DFT results

DD-PBE0 on HSE06 geometries run on wurtzite aluminium nitride, Fe at the Al position (FeAl), charge -1, spin 2, about Cs symmetry, nucleus: Al with 4 N at 1.84 to 1.91 Å, 3.11 Å from the atom with the most spin, mean of 2 alike (remark: the isotropic part lacks core polarization) finished: isotropic ²⁷Al hyperfine coupling a = 1.94 MHz, axial ²⁷Al hyperfine coupling b (A∥ = a + 2b) = 0.59 MHz
DD-PBE0 on HSE06 geometries run on alpha-aluminium oxide (No. 167), Na at the Al position (NaAl), charge -1, spin 1/2, about C1 symmetry, nucleus: Al with 6 O at 1.78 to 2.03 Å, 1.96 Å from the atom with the most spin (remark: the isotropic part lacks core polarization) finished: isotropic ²⁷Al hyperfine coupling a = -15.8 MHz, axial ²⁷Al hyperfine coupling b (A∥ = a + 2b) = 0.92 MHz